r2SCAN+rVV10 gives a slab model of the orthorhombic Pca21 HfO2 (011) surface (free-standing, 8 cation layers) (polar axis c, with 1 × (O replaced by 2 Cl) on each face per 37 Å² cell) (remark: not checked against measurements; it may have no barrier to the lower form; only metastable) a mean bond length of Cl bound to 1 cation (at the polarization's positive face) of 2.36 Å, a mean Bader charge of Cl bound to 1 cation (at the polarization's positive face) of -0.64 e, a mean bond length of Cl bound to 2 cations (at the polarization's positive face) of 2.67 Å, a mean Bader charge of Cl bound to 2 cations (at the polarization's positive face) of -0.70 e, a mean bond length of O bound to 3 cations (at the polarization's positive face) of 2.08 Å and a mean Bader charge of O bound to 3 cations (at the polarization's positive face) of -1.28 e.